First-principles data

Within HISS, a film, in (11-20) orientation, of Ba1 F6 Mo1 (≈11-Å-thick layer with the outermost F substituted by H, indices in the ordered crystal's lattice basis) is found to have a calculated band gap of 2.28 eV. Within sX-LDA, As2 Mg1 (Cmce) (remark: doubtful: the gap is so narrow that the bands may be crossed or inverted) is found to have a calculated band gap of 0.09 eV. Within AM05, Co1 Ge4 Hf1 Pd5 (Amm2) is found to have a calculated band gap of 0.00 eV. ordered Ge0.5Si0.5O2 (P21/c) was studied in HSE06@PBE, where its calculated band gap equals 5.10 eV. Within HSE06, Ag1 Ba2 Pd3 Zn4 (C222) is found to have a calculated band gap of 0.00 eV. A (110)-oriented surface of Al1 Lu1 Si1 (Cmcm) (14.7-Å-thick slab) was studied in HISS+SOC, where its calculated band gap equals 0.00 eV. Within HSE06, a (110)-oriented surface of Ag1 Au1 Sr1 (Pnma) (7.9-Å-thick slab) is found to have a calculated band gap of 0.00 eV. A film, in (100) orientation, of Nb1 Zr2 (approx. thickness 8 Å, Ta instead of the outermost Nb) was studied in LDA, where its calculated band gap equals 0.00 eV. Within rev-vdW-DF2, Ge3 S2 Se1 (Ima2) is found to have a calculated band gap of 0.00 eV. Eu1 Sn2 Zn2 (P4/nmm) was studied in HSE06, where its calculated band gap equals 0.00 eV. Within LDA, a (10-10)-oriented surface of Cd1 Mg1 Se3 Zn1 (P63mc) (7.2-Å-thick slab) is found to have a calculated band gap of 1.81 eV. Pd2 Sn1 Ti1 (I4/mmm) was studied in HSE06, where its calculated band gap equals 0.00 eV. Experiment gives Ga0.5In0.5As (alloy) a band gap of 0.8 eV (polycrystal, 100 K, direct, n = 5e16 to 2.5e18 cm-3, photoconductivity). Within HSE12s+SOC, InGaAs2 (Cmmm) is found to have a calculated band gap of 0.70 eV. Within HSE06, a (110)-oriented surface of Nb1 Ti8 (I4/mmm) (18.4-Å-thick slab) is found to have a calculated band gap of 0.00 eV. The (110) surface of HfAuIn (I4/mmm) (4.8 Å film) was studied in HSE06, where its calculated band gap equals 0.00 eV. Within HSE06, Y4HfN5 (I4/m) is found to have a calculated band gap of 0.00 eV.